| compound | system | theory | remark | result |
|---|---|---|---|---|
| the gas-phase reaction HfCpCl3 + cyclo[OSiH2OSiH2OSiH2] → Hf(OSiH2OSiH2OSiH2(cyclo[CHCHCHCHCH]))Cl3 | second reactant: a molecular model of a siloxane ring of three Si; surface modeled: silica | ωB97X-D3(BJ) | the new group bends back onto the metal, which a surface may not allow | Hf-C distance (broken bond, in the product) 4.61 Å; Hf-C Mayer bond order (broken bond, in the product) 0.00; Hf-O distance (new bond in the product) 1.93 Å; Hf-O Mayer bond order (new bond in the product) 1.01; Si-C distance (new bond in the product) 1.88 Å; Si-C Mayer bond order (new bond in the product) 0.95 |
| transition state of the gas-phase reaction Hf(CH3O)3Cp + Si(NH2)4 → Hf(NHSi(NH2)3)(CH3O)3 + CpH | singlet path; second reactant: a molecular model of an amino group; surface modeled: silicon nitride | ωB97X-D3(BJ) | another of the model's groups binds in the highest saddle, which may lie too low | Hf-C distance (breaking bond) 2.83 Å; Hf-C Mayer bond order (breaking bond) 0.41; H-N distance (breaking bond) 1.44 Å; H-N Mayer bond order (breaking bond) 0.30; Hf-N distance (forming bond) 2.23 Å; Hf-N Mayer bond order (forming bond) 0.62 |
| gas-phase reaction HfCpCl3 + B(OH)(OSiH3)2 → Hf(OB(OSiH3)2)Cl3 + CpH | second reactant: a molecular model of boron's hydroxyl; surface modeled: silica | ωB97X-D3(BJ) | - | Hf-C distance (reacting bond in the first reactant) 2.47 Å; Hf-C Mayer bond order (reacting bond in the first reactant) 1.82; Hirshfeld charge on the Hf in the first reactant 0.56 e; H-O distance (reacting bond in the second reactant) 0.96 Å; H-O Mayer bond order (reacting bond in the second reactant) 0.91 |
| gaseous HfMe4 | name: tetramethylhafnium | ωB97X-D3(BJ) | - | Hf-C distance (center to ligand) 2.217 Å; smallest C-Hf-C angle 109 degrees; largest C-Hf-C angle 110 degrees |
| vapor-phase ligand metathesis of HfF$_{4}$ with Al(C$_{2}$H$_{5}$)$_{3}$ giving Hf(C$_{2}$H$_{5}$)F$_{3}$ and Al(C$_{2}$H$_{5}$)$_{2}$F | - | ωB97X-D3(BJ) | - | Hf-C distance (new bond in the first product) 2.20 Å; Hf-C Mayer bond order (new bond in the first product) 1.00; Hirshfeld charge on the Hf in the first product 0.95 e; Al-F distance (new bond in the second product) 1.67 Å; Al-F Mayer bond order (new bond in the second product) 1.06; Hirshfeld charge on the Al in the second product 0.63 e |
| reactant complex of the gas-phase reaction Hf(N(CH3)2)3Cp + SiH3NHSiH3 → Hf(N(SiH3)2)(N(CH3)2)3 + CpH | singlet; second reactant: a molecular model of an imide bridge; surface modeled: silicon nitride | ωB97X-D3(BJ) | - | Hf-C distance (bond that the reaction breaks) 2.50 Å; Hf-C Mayer bond order (bond that the reaction breaks) 1.69; H-N distance (bond that the reaction breaks) 1.02 Å; H-N Mayer bond order (bond that the reaction breaks) 0.82; Hf-N distance (bond that the reaction forms) 3.89 Å; Hf-N Mayer bond order (bond that the reaction forms) 0.04 |
| the gas-phase reaction Hf(CH3O)(MeCp)2(CH3) + SiH3NHSiH3 → Hf(N(SiH3)2)(CH3O)(MeCp)(CH3) + MeCpH | second reactant: a molecular model of an imide bridge; surface modeled: silicon nitride; MeCpH: 1-methylcyclopentadiene | ωB97X-D3(BJ) | - | Hf-C distance (reacting bond in the first reactant) 2.50 Å; Hf-C Mayer bond order (reacting bond in the first reactant) 1.63; Hirshfeld charge on the Hf in the first reactant 0.56 e; H-N distance (reacting bond in the second reactant) 1.01 Å; H-N Mayer bond order (reacting bond in the second reactant) 0.91 |
| gas-phase reaction Hf(CH3O)(MeCp)2(CH3) + cyclo[OSiH2OSiH2] → Hf(OSiH2OSiH2CH3)(CH3O)(MeCp)2 | second reactant: a molecular model of a siloxane ring of two Si; surface modeled: silica | ωB97X-D3(BJ) | - | Hf-C distance (reacting bond in the first reactant) 2.27 Å; Hf-C Mayer bond order (reacting bond in the first reactant) 1.07; Hirshfeld charge on the Hf in the first reactant 0.56 e; Si-O distance (reacting bond in the second reactant) 1.68 Å; Si-O Mayer bond order (reacting bond in the second reactant) 1.06; Hirshfeld charge on the Si at the reaction site in the second reactant 0.5 e |
| gas-phase reaction Hf(CH3O)3Cp + SiH3OH → Hf(OSiH3)(CH3O)3 + CpH | second reactant: a molecular model of a lone silanol, in its smallest model; surface modeled: silica | ωB97X-D3(BJ) | - | Hf-C distance (reacting bond in the first reactant) 2.51 Å; Hf-C Mayer bond order (reacting bond in the first reactant) 1.56; Hirshfeld charge on the Hf in the first reactant 0.73 e; H-O distance (reacting bond in the second reactant) 0.96 Å; H-O Mayer bond order (reacting bond in the second reactant) 0.94 |
| gas-phase reaction Hf(CH3)2Cp2 + C6H5OH → Hf(OC6H5)(CH3)Cp2 + CH4 | second reactant: a molecular model of a phenolic hydroxyl; surface modeled: an oxidised carbon mask, or a resist | ωB97X-D3(BJ) | - | Hf-C distance (reacting bond in the first reactant) 2.25 Å; Hf-C Mayer bond order (reacting bond in the first reactant) 1.07; Hirshfeld charge on the Hf in the first reactant 0.53 e; H-O distance (reacting bond in the second reactant) 0.96 Å; H-O Mayer bond order (reacting bond in the second reactant) 0.96 |
| gaseous Hf(tBu)(OMe)3 | name: (tert-butyl)trimethoxohafnium | ωB97X-D3(BJ) | - | Hf-C distance (center to ligand) 2.232 Å; Hf-O distance (center to ligand) 1.930 Å; C-Hf-O angle 104 degrees; O-Hf-O angle 114 degrees |
| reactant complex of the gas-phase reaction HfCpCl3 + Si(OCH3)(OSiH3)3 → Hf(OSi(OSiH3)3)Cl3 + cyclo[CH(CH3)CHCHCHCH] | singlet; second reactant: a molecular model of a methoxy group; surface modeled: silica | ωB97X-D3(BJ) | - | Hf-C distance (bond that the reaction breaks) 2.48 Å; Hf-C Mayer bond order (bond that the reaction breaks) 1.91; C-O distance (bond that the reaction breaks) 1.44 Å; C-O Mayer bond order (bond that the reaction breaks) 0.83; Hf-O distance (bond that the reaction forms) 2.34 Å; Hf-O Mayer bond order (bond that the reaction forms) 0.27 |
| gas-phase reaction Hf(N(CH3)2)3Cp + HOSiH2OSiH2OH → Hf(OSiH2OSiH2OH)(N(CH3)2)3 + CpH | second reactant: a molecular model of a pair of neighbouring silanols; surface modeled: silica | ωB97X-D3(BJ) | - | Hf-C distance (reacting bond in the first reactant) 2.51 Å; Hf-C Mayer bond order (reacting bond in the first reactant) 1.60; Hirshfeld charge on the Hf in the first reactant 0.63 e; H-O distance (shorter reacting bond in the second reactant) 0.96 Å; H-O Mayer bond order (shorter reacting bond in the second reactant) 0.94; H-O distance (longer reacting bond in the second reactant) 0.97 Å |
| gaseous Hf(tBu)Cl3⁻ | doublet, anion of: (tert-butyl)trichlorohafnium | ωB97X-D3(BJ) | - | Hf-C distance (center to ligand) 2.276 Å; Hf-Cl distance (center to ligand) 2.433 Å; smallest C-Hf-Cl angle 94 degrees; largest C-Hf-Cl angle 132 degrees; smallest Cl-Hf-Cl angle 100 degrees; largest Cl-Hf-Cl angle 143 degrees |
| the transition state of the gas-phase reaction Hf(CH3)2Cp2 + Si(OH)(OSiH3)3 → Hf(OSi(OSiH3)3)(CH3)Cp2 + CH4 | singlet path; second reactant: a molecular model of a lone silanol; surface modeled: silica | ωB97X-D3(BJ) | - | Hf-C distance (breaking bond) 2.50 Å; Hf-C Mayer bond order (breaking bond) 0.74; H-O distance (breaking bond) 1.04 Å; H-O Mayer bond order (breaking bond) 0.61; Hf-O distance (forming bond) 2.32 Å; Hf-O Mayer bond order (forming bond) 0.35 |
| gas-phase reaction HfCpCl3 + SiH(NH2)3 → HfHCl3 + Si(NH2)3(cyclo[CHCHCHCHCH]) | second reactant: a molecular model of a hydride on nitride; surface modeled: silicon nitride | ωB97X-D3(BJ) | - | Hf-C distance (reacting bond in the first reactant) 2.47 Å; Hf-C Mayer bond order (reacting bond in the first reactant) 1.82; Hirshfeld charge on the Hf in the first reactant 0.56 e; Si-H distance (reacting bond in the second reactant) 1.49 Å; Si-H Mayer bond order (reacting bond in the second reactant) 0.95; Hirshfeld charge on the Si in the second reactant 0.42 e |